| Formula | Space group | System | Method | Result |
|---|---|---|---|---|
| Al₆CoCu₂Ru | P3m1 | neutral V_Cu defect (next to 8 Al and 3 Ru), 40-atom supercell | DFT (PBEsol) | electronic density of states near the Fermi level (within about 0.4 eV) 0.429 states/eV per atom |
| Ba2Ag4Ga3Al | C222 | In substituting for Ag (site 1 of 3), 1 in 12 | DFT (r2SCAN) | electronic density of states near the Fermi level (within about 0.4 eV) 0.515 states/eV per atom |
| Bi3Se4 | R-3m | - | optB88-vdW | electronic density of states near the Fermi level (within about 0.4 eV) 0.374 states/eV per atom |
| Ba₃Fe₂O₉Ru | P-3m1 | Os_Fe defect, 1/4 substitution | r²SCAN+rVV10 | electronic density of states near the Fermi level (within about 0.4 eV) 0.274 states/eV per atom; spin polarization near EF 32.46 %; net magnetic moment of the simulation cell (spin only) 22.57 Bohr magnetons; maximum spin magnetic moment on a single atom 3.930 Bohr magnetons |
| Ge₂TiZr₂ | P4/mbm | neutral V_Ti defect, 30-atom supercell | hybrid DFT (HSE06) | electronic density of states near the Fermi level (within about 0.4 eV) 0.571 states/eV per atom |
| TiNi2Cu | P4/mmm | neutral Ni-on-Cu antisite, 32-atom cell | AM05 | electronic density of states near the Fermi level (within about 0.4 eV) 0.518 states/eV per atom |
| 1T-Te₂Ti | - | - | HISS | electronic density of states near the Fermi level (within about 0.4 eV) 0.234 states/eV per atom |
| Co₃TaTi₂ | P4/mmm | - | HSEsol | electronic density of states near the Fermi level (within about 0.4 eV) 0.639 states/eV per atom |
| Ti4C2PSe | P-6m2 | - | hybrid DFT (HSE06) | electronic density of states near the Fermi level (within about 0.4 eV) 0.310 states/eV per atom |
| Fe₃Ti₂Zr | P4/mmm | Cu_Fe defect (next to 6 Fe, 4 Ti and 4 Zr), 1/12 substitution | DFT (LDA) | electronic density of states near the Fermi level (within about 0.4 eV) 0.668 states/eV per atom |
| C₄NbSi₂W | P3m1 | N_C defect (next to 1 Si and 3 W), 1/16 substitution | DFT (PBEsol) | electronic density of states near the Fermi level (within about 0.4 eV) 0.347 states/eV per atom |
| MoAl5 | P6322 | In substituting for Mo, 1 in 8 | DFT (r2SCAN) | electronic density of states near the Fermi level (within about 0.4 eV) 0.275 states/eV per atom |
| BGa₃N₂P₂ | P3m1 | - | DFT (r2SCAN) | electronic density of states near the Fermi level (within about 0.4 eV) 0.046 states/eV per atom |
| Co7Cu3 | P3m1 | Ni substituting for Co (site 7 of 7), 14.3% Ni | DFT (PBEsol) | electronic density of states near the Fermi level (within about 0.4 eV) 0.859 states/eV per atom; spin polarization near EF -56.50 %; net magnetic moment of the simulation cell (spin only) 10.29 Bohr magnetons; maximum spin magnetic moment on a single atom 1.687 Bohr magnetons |
| Zr3NbTe8 | R-3m | Ta substituting for Nb, 1 in 4 | rVV10 | electronic density of states near the Fermi level (within about 0.4 eV) 0.489 states/eV per atom |
| AuMgSr | Pnma | - | MS1 | electronic density of states near the Fermi level (within about 0.4 eV) 0.525 states/eV per atom |